DFT results

Task: estimate the transition-state theory with Eckart tunneling on r2SCAN-D4//ωB97X-D3(BJ) result for the gas-phase protolysis Hf(N(CH3)2)3Cp + HI → Hf(N(CH3)2)3I + CpH (remark: the same calculation in ωB97M-V missed its lab check on rates; a far lower saddle may exist).
Answer: log10(k_∞/cm³ molecule⁻¹ s⁻¹) at 100 °C -27.7, log10(k_∞/cm³ molecule⁻¹ s⁻¹) at 200 °C -24.8, log10(k_∞/cm³ molecule⁻¹ s⁻¹) at 300 °C -22.9 and log10(k_∞/cm³ molecule⁻¹ s⁻¹) at 400 °C -21.5

Q: What does transition-state theory with Eckart tunneling on ωB97M-V//ωB97X-D3(BJ) give for the insertion reaction Si(CH3)4 + SiF2 → CH3Si(CH3)2SiF2CH3 in the gas phase (remark: this method missed its lab check on rates; may be far slower at low pressure)?
A: The log10(k_∞/cm³ molecule⁻¹ s⁻¹) at 100 °C is -35.0, the log10(k_∞/cm³ molecule⁻¹ s⁻¹) at 200 °C is -30.7, the log10(k_∞/cm³ molecule⁻¹ s⁻¹) at 300 °C is -27.8 and the log10(k_∞/cm³ molecule⁻¹ s⁻¹) at 400 °C is -25.8.